At the HSE06 level, silicon at the nitrogen position in hexagonal GaN (charge 0, spin 1/2, about C1 symmetry, nucleus: Ga with 4 N at 1.93 to 1.95 Å, 4.94 Å from the atom with the most spin) (remark: the isotropic part lacks core polarization) shows a Fermi contact term for ⁶⁹Ga of 22.3 MHz and a b(⁶⁹Ga) (axial hf term, A∥ = a + 2b) of 2.80 MHz.